First-principles data

1. W4SeTe7 (Pm), +2.4% uniaxial strain along [100]: HSE06@PBE calculated band gap E$_g$ 1.1 eV